Computed values

[r²SCAN+rVV10] C16H14FeN6S4 (space group P-1): calculated VBM–CBM gap = 0.6 eV
[DFT-HSE06] monoclinic CaBaRb2Cl6 (space group No. 14): calculated VBM–CBM gap = 6.8 eV
[DFT-r2SCAN] monoclinic Pt3PdMg (space group No. 11): calculated VBM–CBM gap = 0.0 eV
[DFT-HSE06] Ce2CrRhP2O2 (space group P-4m2): calculated VBM–CBM gap = 0.0 eV
[DFT-HSE06] SnGeTeSe (space group R3m): calculated VBM–CBM gap = 0.1 eV
[DFT-HSE06] rhombohedral Na3CO3Cl (space group No. 167): calculated VBM–CBM gap = 6.1 eV
[DFT-HSE06] monoclinic NpLaBa2O6 (space group No. 14): calculated VBM–CBM gap = 3.1 eV
[DFT-HSE06] CsRbRe2O8 (space group R-3m): calculated VBM–CBM gap = 6.0 eV